{"compound": "cleavage of the NbCl4–NCO bond in gas-phase NbCl4(NCO)", "method": "ωB97M-V//ωB97X-D3(BJ)", "remark": "not checked against measurements", "BDE(0 K) [eV]": 2.97}
{"compound": "the gas-phase dissociation GaMe2I → GaMeI + CH3", "method": "ωB97M-V//ωB97X-D3(BJ)", "remark": "not checked against measurements", "BDE(0 K) [eV]": 3.14}
{"compound": "the gas-phase dissociation Si2F6 → SiF3 + SiF3", "system": "parent molecule: hexafluorodisilane", "method": "r2SCAN-D4//ωB97X-D3(BJ)", "remark": "not checked against measurements", "BDE(0 K) [eV]": 3.40}
{"compound": "gas-phase dissociation WOCl4(OMe2) → WOCl4 + Me2O", "method": "ωB97M-V//ωB97X-D3(BJ)", "remark": "not checked against measurements", "BDE(0 K) [eV]": 0.75}
{"compound": "gas-phase dissociation AsCl2(SMe) → AsCl2 + SMe", "method": "CCSD(T)//ωB97X-D3(BJ)", "remark": "not checked against measurements", "BDE(0 K) [eV]": 2.49}
{"compound": "Cl atom loss from gaseous SnCl2(CO) to form SnCl(CO)", "method": "r2SCAN-D4//ωB97X-D3(BJ)", "remark": "not checked against measurements", "BDE(0 K) [eV]": 3.70}
{"compound": "S atom loss from gaseous PS2 to form PS", "method": "r2SCAN-D4//ωB97X-D3(BJ)", "remark": "not checked against measurements", "BDE(0 K) [eV]": 3.52}
{"compound": "the gas-phase dissociation OsOCl3 → OsCl3 + O", "method": "ωB97M-V//ωB97X-D3(BJ)", "remark": "not checked against measurements", "BDE(0 K) [eV]": 4.92}
{"compound": "gas-phase dissociation AsH(OMe) → As(OMe) + H", "method": "PBE0-D3(BJ)//ωB97X-D3(BJ)", "remark": "not checked against measurements", "BDE(0 K) [eV]": 2.78}
{"compound": "gas-phase dissociation AsH2Et → AsH2 + C2H5", "method": "CCSD(T)//ωB97X-D3(BJ)", "remark": "not checked against measurements", "BDE(0 K) [eV]": 2.54}
{"compound": "cleavage of the Mo(PH3)–CO bond in gas-phase Mo(CO)(PH3)", "method": "CCSD(T)//ωB97X-D3(BJ)", "remark": "not checked against measurements; some of this molecule's thresholds have a large triples correction; a ground state's spin is unsure; a species has a lower, rearranged form; the neutral has a lower form", "BDE(0 K) [eV]": 1.33}
{"compound": "gas-phase dissociation InMe2(iPr) → InMe(iPr) + CH3", "method": "PBE0-D3(BJ)//ωB97X-D3(BJ)", "remark": "not checked against measurements", "BDE(0 K) [eV]": 2.55}